| formula | space group | theory | result |
|---|---|---|---|
| HfIr3B4 | P63/m | DFT-r2SCAN | Hf 5d electron count per atom (filled states) 3.0; E$_F$-referenced center of mass of the occupied Hf 5d partial DOS -4.84 eV; Ir 5d electron count per atom (filled states) 7.7; E$_F$-referenced center of mass of the occupied Ir 5d partial DOS -4.66 eV; B 2p electron count per atom (filled states) 2.5; E$_F$-referenced center of mass of the occupied B 2p partial DOS -5.89 eV |
| monoclinic Gd$_2$TiO$_5$ | P2$_1$/c, #14 | DFT-r2SCAN | O 2p electron count per atom (filled states) 4.9; mean energy of the filled oxygen 2p states measured from the valence band edge -1.72 eV |
| hexagonal Rh$_6$Ge$_2$Si | P-62m, #189 | DFT-r2SCAN | Si 3p electron count per atom (filled states) 2.6; E$_F$-referenced center of mass of the occupied Si 3p partial DOS -4.74 eV |
| orthorhombic Ba$_3$Ga$_5$ | Cmcm, #63 | DFT-r2SCAN | Ba 5p electron count per atom (filled states) 5.9; E$_F$-referenced center of mass of the occupied Ba 5p partial DOS -13.89 eV; Ga 4s electron count per atom (filled states) 1.3; E$_F$-referenced center of mass of the occupied Ga 4s partial DOS -5.86 eV; Ga 4p electron count per atom (filled states) 2.5; E$_F$-referenced center of mass of the occupied Ga 4p partial DOS -2.11 eV |
| monoclinic K$_3$Ba$_2$NpSe$_6$ | C2/m, #12 | r²SCAN+rVV10 | K 3p electron count per atom (filled states) 6.0; mean energy of the filled potassium 3p states measured from the valence band edge -13.19 eV; Ba 5p electron count per atom (filled states) 6.0; mean energy of the filled barium 5p states measured from the valence band edge -12.12 eV; Np 6d electron count per atom (filled states) 2.5; Np 5f electron count per atom (filled states) 3.9 |
| trigonal RaBPO$_5$ | P3$_2$21, #154 | DFT-r2SCAN | B 2p electron count per atom (filled states) 1.1; mean energy of the filled boron 2p states measured from the valence band edge -6.33 eV; P 3p electron count per atom (filled states) 1.1; mean energy of the filled phosphorus 3p states measured from the valence band edge -5.21 eV; O 2p electron count per atom (filled states) 5.1; mean energy of the filled oxygen 2p states measured from the valence band edge -3.02 eV |
| Y3Ni7Rh2 | R-3m | DFT-r2SCAN | Y 4d electron count per atom (filled states) 2.2; E$_F$-referenced center of mass of the occupied Y 4d partial DOS -2.66 eV; Ni 3d electron count per atom (filled states) 8.8; E$_F$-referenced center of mass of the occupied Ni 3d partial DOS -1.93 eV; Rh 4d electron count per atom (filled states) 8.4; E$_F$-referenced center of mass of the occupied Rh 4d partial DOS -2.66 eV |
| tetragonal ordered NaGa$_{0.5}$Al$_{0.5}$Se$_2$ | I-4, #82 | r²SCAN+rVV10 | Ga 4s electron count per atom (filled states) 1.0; mean energy of the filled gallium 4s states measured from the valence band edge -6.85 eV; Ga 4p electron count per atom (filled states) 1.7; Al 3p electron count per atom (filled states) 1.7; Se 4p electron count per atom (filled states) 4.8; mean energy of the filled selenium 4p states measured from the valence band edge -1.70 eV |